Simulation summary

Task: estimate the r2SCAN+rVV10 result for one Pt atom on free-standing graphene with a divacancy whose 4 rim atoms are replaced by N and O in turn (at the transition state for passing through) (remark: the spin state depends on the k-mesh).
Answer: Hirshfeld spin moment of Pt 0.64 Bohr magnetons and total spin moment M_tot 0.78 Bohr magnetons